Simulation summary

When adsorbed CH4 on the hydroxylated (-111) surface of monoclinic HfO2, with 2.3 terminal and 2.3 bridging OH groups per nm² (molecular adsorbate, areal density 0.76 nm⁻²) is calculated with ωB97M-V//r2SCAN+rVV10 (remark: not checked against measurements), the adsorption energy (negative if bound) is -0.31 eV. When Mo(N(CH3)2)4 adsorbed on Mo(110) precovered with 11.4 Si per nm² (slab cell with a surface area of 1.75 nm²) is calculated with optB88-vdW//rev-vdW-DF2 (remark: the same calculation in rev-vdW-DF2 missed its lab check on clean surfaces; includes a transfer of charge that depends on the cell, and is probably overstated), the adsorption energy (negative if bound) is -1.65 eV. When N2O/O-terminated TiN(111), the O filling every site of the would-be next N layer (molecular adsorbate, areal density 1.08 nm⁻²) is calculated with rev-vdW-DF2 (remark: not checked against measurements; an idealized termination; at best metastable, as a reacted form is lower in r2SCAN+rVV10), the adsorption energy (negative if bound) is -0.16 eV. When NH3 adsorbed on Ir(111) precovered with 1.9 (MeCp) per nm² (1.61 nm² cell) is calculated with optB88-vdW//rev-vdW-DF2 (remark: the same calculation in rev-vdW-DF2 missed its lab check on clean surfaces), the adsorption energy (negative if bound) is -0.80 eV. When Al(N(CH3)2)(CH3)2 adsorbed on Al-terminated Al3Ta(110) is calculated with RPBE//rev-vdW-DF2 (remark: the same calculation in rev-vdW-DF2 missed its lab check; some starts fell apart, so it may be short-lived), the adsorption energy (negative if bound) is -0.69 eV and the formation energy (against Al(s), CH4(g), NH3(g) and H2(g)) is 2.71 eV. When O2 adsorbed on Rh(111) precovered with 6.0 Cl per nm² (1.01 nm² cell) is calculated with rev-vdW-DF2 (remark: this method missed its lab check on clean surfaces), the adsorption energy (negative if bound) is -1.28 eV. When NH3 adsorbed on the clean Ti(0001) surface (molecular adsorbate, areal density 0.84 nm⁻²) is calculated with vdW-DF2 (remark: the same calculation in r2SCAN+rVV10 missed its lab check), the adsorption energy (negative if bound) is -1.05 eV. When adsorbed H2O2 on a fluorinated wz-ZnO (10-10) surface carrying 11.9 F atoms per nm² (molecular adsorbate, areal density 0.75 nm⁻²) is calculated with HSE06-D3//r2SCAN+rVV10 (remark: not checked against measurements; the surface is metastable, as it has a lower form), the adsorption energy (negative if bound) is -0.87 eV. We ran r2SCAN+rVV10 on NO adsorbed on the clean m-ZrO2(-111) surface (molecular adsorbate, areal density 0.75 nm⁻²) (remark: not checked against measurements) and found that its adsorption energy (negative if bound) is -0.54 eV. When dichloro(tetramethylethylenediamine)cobalt adsorbed on hydroxylated α-Al2O3(0001), with 15.3 bridging OH per nm² (molecular adsorbate, areal density 0.73 nm⁻²) is calculated with rev-vdW-DF2//r2SCAN+rVV10 (remark: not checked against measurements), the adsorption energy (negative if bound) is -0.98 eV. We ran RPBE//rev-vdW-DF2 on HCOOH/W(110) (remark: the same calculation in rev-vdW-DF2 missed its lab check) and found that its adsorption energy (negative if bound) is -0.78 eV and its formation energy (against H2O(g), CH4(g) and H2(g)) is 1.36 eV. We ran ωB97M-V//r2SCAN+rVV10 on EtOH adsorbed on amorphous SiO2 with 4.1 F per nm² (coverage 0.69 per nm², intact) (remark: not checked against measurements; one small patch, and a learned potential made the glass; the surface is metastable, as it has a lower form) and found that its adsorption energy (negative if bound) is -0.56 eV.